{"compound": "RhNi6Cu", "space_group": "P4/mmm", "method": "PET-OMat-S (machine-learned potential)", "shear modulus (Hill average) [GPa]": 86.81, "Young's modulus (Hill average) [GPa]": 226.7, "elastic constant C11 [GPa]": 265.7, "elastic constant C12 [GPa]": 154.6, "elastic constant C13 [GPa]": 162.7, "elastic constant C33 [GPa]": 259.2}